compound & space group & case & functional & remark & ΔE$_{f}$ [eV] \\
\hline
SrMg2ScAu4 & R-3m & neutral Mg-on-Sc antisite, 32-atom cell, from the pure elements & MACE-MPA-0 (machine-learned potential) & - & 0.64 \\
Hf4TiCN4 & I4/m & neutral C interstitial, 30-atom cell, from the pure elements & PBEsol & - & 3.98 \\
Ba$_{2}$Au$_{3}$InGa$_{4}$ & P$\bar{4}$m2 & neutral vacant Au site ($\mathrm{Va_{Au}}$) (5-fold site), pure-element reservoirs, 30-atom supercell & optPBE-vdW & doubtful: it includes the strain energy of another functional's geometry & 1.65 \\
Au$_{5}$Ag$_{2}$ & P$\bar{1}$ & neutral Au antisite on the Ag site ($\mathrm{Au_{Ag}}$), 28-atom host supercell, Ag-rich regime & HSE06 & doubtful: it includes the strain energy of another functional's geometry & 0.17 \\
Pb$_{2}$CdSeTe$_{2}$ & C2/m & neutral vacant Cd site ($\mathrm{Va_{Cd}}$) (next to 6 Te), pure-element reservoirs, 36-atom supercell & r2SCAN & doubtful: the cells may differ in a second way, such as a distortion that only some of them made, so their differences needn't come from the stated change & 1.75 \\
MgTiCu$_{4}$ & P4/mmm & neutral Ti antisite on the Cu site ($\mathrm{Ti_{Cu}}$) (9-fold site), pure-element reservoirs, 24-atom supercell & PBEsol & - & 0.96 \\
potassium hexafluoroiridate(IV) & P$\bar{3}$m1 & neutral H interstitial ($\mathrm{H_{i}}$), pure-element reservoirs, 27-atom supercell & SevenNet-0 (machine-learned potential) & - & -0.62 \\
Hf$_{4}$Cr$_{2}$CN$_{5}$ & P$\bar{3}$m1 & neutral vacant C site ($\mathrm{Va_{C}}$), pure-element reservoirs, 48-atom supercell & PBEsol & - & 1.92 \\
MgCu$_{5}$ & P6/mmm & neutral vacant Mg site ($\mathrm{Va_{Mg}}$), 36-atom host supercell, Cu-rich regime & PBEsol & doubtful & 2.26 \\
La$_{3}$Al$_{2}$I$_{2}$ & P$\bar{1}$ & neutral Al antisite on the I site ($\mathrm{Al_{I}}$) (next to 1 I and 4 La), pure-element reservoirs, 28-atom supercell & PET-MAD-S 1.6 (machine-learned potential) & - & 3.99 \\
RbAuZnS$_{2}$ & Cmme & neutral Au antisite on the S site ($\mathrm{Au_{S}}$), pure-element reservoirs, 30-atom supercell & r2SCAN & - & 3.44 \\
half-Heusler TiPdGe & - & neutral vacant Pd site ($\mathrm{Va_{Pd}}$), pure-element reservoirs, 48-atom supercell & WC & doubtful: it includes the strain energy of another functional's geometry & 2.35 \\
Zr2Pt3NiSi4 & P-4m2 & neutral Pt vacancy (5-fold site), 40-atom cell, from the pure elements & SOGGA & doubtful: it includes the strain energy of another functional's geometry & 3.59 \\
CaCu$_{4}$In$_{8}$ & C2/m & neutral vacant Cu site ($\mathrm{Va_{Cu}}$), pure-element reservoirs, 26-atom supercell & SevenNet-l3i5 (machine-learned potential) & - & -0.14 \\
SrAg$_{2}$Al$_{5}$ & Immm & neutral vacant Al site ($\mathrm{Va_{Al}}$) (2-fold site), pure-element reservoirs, 32-atom supercell & HSE06 & doubtful: it includes the strain energy of another functional's geometry & 0.76 \\
GeSi$_{4}$C$_{5}$ & C2 & neutral C antisite on the Si site ($\mathrm{C_{Si}}$) (3-fold site), pure-element reservoirs, 40-atom supercell & r2SCAN & - & 2.61 \\
NaAlP$_{2}$Se$_{6}$ & - & neutral vacant Al site ($\mathrm{Va_{Al}}$) in a sheet, pure-element reservoirs, 40-atom supercell & SevenNet-0 (machine-learned potential) & - & 2.71 \\
Zr$_{4}$NiCu & P4/mcc & neutral vacant Cu site ($\mathrm{Va_{Cu}}$), pure-element reservoirs, 24-atom supercell & HSE06 & doubtful: it includes the strain energy of another functional's geometry & 1.07 \\
ScInN$_{2}$ & Pmmm & neutral vacant N site ($\mathrm{Va_{N}}$) (next to 2 In and 4 Sc), pure-element reservoirs, 24-atom supercell & r2SCAN & - & 3.28 \\
Y$_{3}$Co$_{7}$Ni$_{2}$ & C2/m & neutral vacant Co site ($\mathrm{Va_{Co}}$) (6-fold site), pure-element reservoirs, 36-atom supercell & r2SCAN & - & 1.38 \\
NbW5Mo2 & I4/mmm & neutral W vacancy (next to 8 W), 32-atom cell, from the pure elements & r2SCAN & doubtful & 4.38 \\
NiIn$_{5}$ & I4/mcm & neutral vacant In site ($\mathrm{Va_{In}}$) (10-fold site), 24-atom host supercell, In-rich regime & OFR2 & doubtful: it includes the strain energy of another functional's geometry & 0.57 \\
Pd$_{5}$Ag$_{2}$Bi & C2/m & neutral Pd antisite on the Bi site ($\mathrm{Pd_{Bi}}$), pure-element reservoirs, 32-atom supercell & r2SCAN & - & 0.96 \\
BaZn3Ga & I4mm & neutral Ga vacancy, 25-atom cell, from the pure elements & PBEsol & - & 1.14 \\